First-principles data

Calculations on the band of the symmetric C-H stretch of CH3 bonded to Hf (one mode per cell) at the reacting site after the step O-H* + Hf(MeCp)2Me(OMe) → O-Hf(MeCp)Me(OMe)* + MeCpH on Q³ α-cristobalite SiO<sub>2</sub>(101) surface (4.9 SiOH nm⁻²) (1.6 nm² supercell) with GGA-PBEsol (remark: not checked against measurements; the product may have lower forms; rough, from few k-points) yield an infrared intensity (per cell, summed over both in-plane directions) of 5.2 km/mol.
Calculations on the Ta<sub>Hf</sub>–Si<sub>Hf</sub> complex in m-HfO<sub>2</sub> (charge 0, spin 1/2, about C1 symmetry, nucleus: O with 3 Hf at 2.06 to 2.14 Å, 2.72 Å from the atom with the most spin) with r²SCAN on HSE06 geometries (remark: in a test radical the isotropic part was over 25% off the all-electron value) yield an isotropic ¹⁷O hyperfine coupling a of -35.2 MHz and an axial ¹⁷O hyperfine coupling b (A∥ = a + 2b) of -3.28 MHz.